Computed values

We ran r2SCAN meta-GGA on MgZr6Sn (No. 187) and found that its shear modulus is 46.9 GPa, its Young's modulus is 121 GPa, its Poisson ratio is 0.29, its density is 6.39 g/cm³, its hydrostatic bulk modulus is 94.5 GPa and its universal anisotropy index is 0.07. When Y6BiAs4 (Cmcm) is calculated with r2SCAN+rVV10, the band centre from the Fermi level (filled shells, As 4s) is -11.07 eV, the electrons per atom (filled shells, As 4p) is 3.9 and the band centre from the Fermi level (filled shells, As 4p) is -3.03 eV. When MgFeTi(PO4)3 (R3c) is calculated with r2SCAN+U shifted to the HSE06 gap, the onset of direct absorption at 1 per μm is 4.33 eV, the calculated onset above band gap is 0.20 eV, the onset of direct absorption at 10 per μm is 4.42 eV, the direct absorption at 589 nm is 0.00 per μm and the efficiency of an ideal solar cell 0.5 μm thick by direct absorption is 0.0 %. When Ca8Pt2Si (No. 8) is calculated with r2SCAN meta-GGA, the mean Bader charge (Ca) is 1.18 e, the mean Bader charge (Pt) is -3.38 e and the mean Bader charge (Si) is -2.70 e. We ran r2SCAN+U on Rb3Ba2NpO6 (C2/m) and found that its net magnetic moment is 0.2 μB/atom. When La3Cu4Ga2 (No. 12) is calculated with r2SCAN meta-GGA, the formation energy is -0.4 eV/atom. We ran r2SCAN meta-GGA on Sc3Mg2Rh (No. 65) and found that its plasma frequency is 2.62 eV, its rms Fermi velocity is 3.01 ×10⁵ m/s, its resistivity times mean free path is 23.6 ×10⁻¹⁶ Ω m², its lowest plasma frequency is 2.32 eV, its highest plasma frequency is 2.79 eV and its resistivity times mean free path along best axis is 20.6 ×10⁻¹⁶ Ω m². When NbV6Ru5 (No. 65) is calculated with r2SCAN meta-GGA, the mean Bader charge (Nb) is 0.20 e, the mean Bader charge (V) is 0.99 e and the mean Bader charge (Ru) is -1.22 e. We ran r2SCAN + spin-orbit coupling on CaB2S4 (No. 60) and found that its valence spin splitting is 0.00 meV, its valence spin splitting coefficient α is 0.00 eV Å, its conduction spin splitting is 0.00 meV and its conduction spin splitting coefficient α is 0.00 eV Å. When La2MgSn (Fm-3m) is calculated with r2SCAN meta-GGA, the permittivity at 633 nm (ε1) is 0.90 and the permittivity at 633 nm (ε2) is 20. We ran r2SCAN shifted to the HSE06 gap on SrB2Se4 (No. 9) and found that its onset of direct absorption at 1 per μm is 3.28 eV, its calculated onset above band gap is 0.26 eV, its onset of direct absorption at 10 per μm is 3.69 eV, its direct absorption at 589 nm is 0.00 per μm and its efficiency of an ideal solar cell 0.5 μm thick by direct absorption is 2.2 %. We ran r2SCAN meta-GGA on MoPt6Zn (No. 123) and found that its nearest neighbours (Pt–Pt) is 2.73 Å, its nearest neighbours (Mo–Pt) is 2.74 Å and its nearest neighbours (Pt–Zn) is 2.77 Å. When Sn3PSe2 (No. 139) is calculated with r2SCAN+rVV10, the unscreened plasma energy of free electrons is 4.12 eV, the least unscreened plasma energy over polarisations is 2.35 eV, the lowest plasmon is 15.89 eV, the sunlight absorbed by an opaque piece is 39 %, the daylight through a 10 nm film is 10 % and the width of hyperbolic range is 0.00 eV. When Y2Zn6Sn3 (P-62m) is calculated with r2SCAN meta-GGA, the states at Fermi level with spin-orbit coupling is 0.20 per eV per atom. When KAg2SbBr6 (No. 146) is calculated with r2SCAN+rVV10, the formation energy is -0.8 eV/atom. When ErAs (Fm-3m) is calculated with r2SCAN meta-GGA, the interband ε2 (3 eV) is 9.4 and the interband ε2 (5 eV) is 9.8. When NiSc2N2 (No. 139) is calculated with r2SCAN meta-GGA, the formation energy is -1.6 eV/atom. When HfIrGa (No. 62) is calculated with r2SCAN meta-GGA, the absorption of a small sphere in water (400 to 700 nm) is 13 μm²/μm³ and the absorption of a small sphere in water (700 to 1350 nm) is 5.5 μm²/μm³. When Ni3Rh2Pt4 (No. 12) is calculated with r2SCAN meta-GGA, the states at Fermi level with spin-orbit coupling is 1.02 per eV per atom and the cohesive energy with spin-orbit coupling is 5.04 eV/atom. We ran r2SCAN meta-GGA on ScMg4Au5 (No. 123) and found that its electrons per atom (filled shells, Sc 3d) is 2.0, its band centre from the Fermi level (filled shells, Sc 3d) is -2.54 eV, its electrons per atom (filled shells, Au 5d) is 9.8 and its band centre from the Fermi level (filled shells, Au 5d) is -5.08 eV. We ran r2SCAN+rVV10 shifted to the HSE06 gap on GaGeI (No. 63) and found that its refractive index at 589 nm (along a) is 2.85, its refractive index at 589 nm (along b) is 3.13 and its refractive index at 589 nm (along c) is 3.18. We ran r2SCAN meta-GGA on NaDyPd6O8 (Pm-3) and found that its states at the Fermi level per eV per atom of its element (Dy 5d) is 0.004, its states at the Fermi level per eV per atom of its element (Pd 4d) is 0.28 and its states at the Fermi level per eV per atom of its element (O 2p) is 0.053. When C10H14NO5P (No. 4) is calculated with r2SCAN+rVV10, the electron density of states mass is 1.7 m_e, the effective density of conduction states at 300 K is 5.4e+19 per cm³, the distance to the next conduction band is 0.51 eV, the hole mass is 1.7 m_e, the hole density of states mass is 2.6 m_e and the effective density of valence states at 300 K is 1.1e+20 per cm³. When HfZrC (No. 12) is calculated with r2SCAN meta-GGA, the shear modulus is 61.1 GPa, the Young's modulus is 159 GPa, the Poisson ratio is 0.30, the density is 9.27 g/cm³, the hydrostatic bulk modulus is 130 GPa and the universal anisotropy index is 3.3. We ran r2SCAN meta-GGA on Hf4Zn2CN (No. 164) and found that its plasma frequency is 4.17 eV, its rms Fermi velocity is 4.83 ×10⁵ m/s, its resistivity times mean free path is 14.5 ×10⁻¹⁶ Ω m², its lowest plasma frequency is 1.83 eV, its highest plasma frequency is 4.94 eV and its resistivity times mean free path along best axis is 10.6 ×10⁻¹⁶ Ω m². When Zr6Bi2P (P-62m) is calculated with r2SCAN meta-GGA, the reflectance (450 nm) is 39 %, the reflectance (550 nm) is 54 %, the reflectance (633 nm) is 58 % and the reflectance (650 nm) is 58 %. We ran r2SCAN meta-GGA on VB3 (Amm2) and found that its interband ε2 (0.5 eV) is 67, its interband ε2 (0.75 eV) is 53, its interband ε2 (1 eV) is 45, its interband ε2 (1.25 eV) is 43, its interband ε2 (1.5 eV) is 29 and its interband ε2 (2 eV) is 18. We ran r2SCAN+rVV10 shifted to the HSE06 gap on (NO2)ClO4 (No. 15) and found that its refractive index at 589 nm (along b) is 1.56, its refractive index at 589 nm (at 10° from c) is 1.58 and its refractive index at 589 nm (at 14° from a) is 1.89. We ran r2SCAN+rVV10 on C2H3Cl3 (No. 62) and found that its shear modulus is 5.5 GPa, its Young's modulus is 13.8 GPa, its Poisson ratio is 0.24, its density is 1.79 g/cm³, its hydrostatic bulk modulus is 8.8 GPa and its universal anisotropy index is 0.60. We ran r2SCAN+rVV10 on Sb-121 Moessbauer spectrometry of Cs2NaAlSb2 (No. 72) and found that its isomer shift against InSb (Sb) is 0.94 mm/s, its quadrupole coupling (Sb) is 6.18 mm/s, its field gradient Vzz (Sb) is -14.1 ×10²¹ V/m² and its field gradient's asymmetry (Sb) is 0.32. When NaMgF3 (Pm-3m) is calculated with r2SCAN meta-GGA, the energy above hull is 50 meV/atom, the cohesive energy is 4.55 eV/atom and the density is 2.95 g/cm³. In experiments on NaMgF3 (orthorhombic perovskite, Pnma), the density is 3.058 g/cm³ (298 K). We ran r2SCAN+rVV10 shifted to the HSE06 gap on C16H14N4OS (No. 2) and found that its refractive index at long wavelengths is 1.82, its electronic permittivity is 3.30, its refractive index at 589 nm is 1.87, its birefringence at long wavelengths is 0.184, its birefringence at 589 nm is 0.211 and its Abbe number is 21.